First-principles data

According to HSE06 (relaxed in HSE06), V_O defect in amorphous InGaZnO4 with a low density of 4.75 g/cm³ (27 sites able to capture electrons sampled, E_F − E_CBM = 0) (remark: a learned potential made the glass; not checked against measurements) has a sites stable in the 0 charge state, as a share of all sites of 81 % and a sites stable in the +2 charge state, as a share of all sites of 19 %.